Simulation summary

Formula	Space group	Theory	Remark	E_mix (ref. FePTe and FeAsTe, both P21/c) [meV/atom]
AsFe4P3Te4	No. 1	LDA	doubtful: it includes the strain energy of another functional's geometry	5.923